BLYP gives CsCdCl2Br in #123 a volume of 34.1 Å³/atom.
r2SCAN meta-GGA predicts that CsK2AsO4 in #121 has a volume of 20.2 Å³/atom.
r2SCAN meta-GGA predicts that Nb3Mo2Cu in Cmmm has a density of 9.084 g/cm³, a mean distance to the nearest neighbour of 2.749 Å, a lattice constant a of 4.569 Å, a lattice constant b of 13.65 Å, a lattice constant c of 6.262 Å and a mean distance from the Cu site to its 8 nearest neighbours of 2.773 Å.
optB88-vdW predicts that C4N5S3 in #2 (under an applied pressure of 4 GPa) has a calculated band gap of 0.00 eV.
r2SCAN meta-GGA gives CsK2TlCl4 in #10 (+0.5% equibiaxial strain in (010)) a hole mass (harmonic mean over directions) of 1.873 m_e, a median energy of the optical transitions of 9.489 eV, an energy relative to the unstrained cell of 0.073 meV/atom and a mean in-plane stress, positive in tension of 0.153 GPa.
MACE-MPA-0 (machine-learned potential) gives Ba2PtAl in R3m a shear modulus (Hill average) of 7.71 GPa, a Young's modulus (Hill average) of 20.10 GPa, an elastic constant C11 of 39.71 GPa, an elastic constant C12 of 19.11 GPa, an elastic constant C13 of 5.69 GPa and an elastic constant C33 of 23.17 GPa.
LAK gives Ti3S4SeTe in #156 (under an applied pressure of 2 GPa) a density of states within about 0.2 eV of the Fermi level of 0.312 states/eV per atom.
r2SCAN meta-GGA predicts that TiMo4Ge3 in #139 has a volume of 15.2 Å³/atom.
DFT (PBEsol) gives Au5Zn3 in #123 (+1% equibiaxial strain in (001)) a density of states within about 0.2 eV of the Fermi level of 0.233 states/eV per atom, an energy relative to the unstrained cell of 0.875 meV/atom and a mean in-plane stress, positive in tension of 1.108 GPa.
r2SCAN meta-GGA predicts that ZrNb2VN4 in #10 (NM calculation) has a volume of 10.6 Å³/atom.
PET-OMAD-S (machine-learned potential) predicts that SnGe3C6 in I-4m2 has a shear modulus (Hill average) of 110.8 GPa, a Young's modulus (Hill average) of 274.7 GPa, an elastic constant C11 of 343.4 GPa, an elastic constant C12 of 27.94 GPa, an elastic constant C13 of 130.3 GPa and an elastic constant C33 of 340.0 GPa.
DFT-LDA gives MnSn2 in #123 (remark: not the ground state; doubtful: it includes the strain energy of another functional's geometry) a formation energy of 0.26 eV/atom. Measurements on MnSn2 (tetragonal, I4/mcm) find a formation enthalpy of -27.4 kJ/mol (298 K).
r2SCAN meta-GGA predicts that BaTi2AlO6 in #8 (-1% axial strain in the [001] direction) has a magnetic moment of 0.10 μB/atom.
PET-OMat-S (machine-learned potential) predicts that Pt4CoNi in #129 (sheared by +3% between the [110] and [001] axes) has an energy relative to the unstrained cell of 3.878 meV/atom and a shear stress of 2.938 GPa.
r2SCAN meta-GGA predicts that CaWS4 in #88 has a median energy of the optical transitions of 4.088 eV.
r2SCAN+D3(BJ) predicts that C4O2Se4 in #14 has a volume of 19.0 Å³/atom.